First-principles data

orthorhombic CuY₂Mg₂ [Ibam] by PET-OMat-S (machine-learned potential) => min. optical phonon freq. at Γ (imag. as negative) 61.84 cm-1
(101̄0) trigonal In₂Pd₄Ti₃ surface [P3̄m1], 7.7 Å thick film by DFT (LDA) => electronic DOS in a window of about ±0.2 eV centered on the Fermi energy 0.961 states/eV per atom, spin polarisation near the Fermi level 2.40 %, largest local spin magnetic moment μ_spin 0.472 Bohr magnetons
trigonal InSbSSe₂ [P3m1] by r2SCAN+D3(BJ) => theoretical E_g (direct) 0.697 eV
monoclinic Mo₆Ti₂CN₃ [C2], point defect Mo(Ti)[0], pure-element reservoirs, 36-atom supercell by hybrid DFT (HSE06) (remark: doubtful: it includes the strain energy of another functional's geometry) => defect formation energy 1.47 eV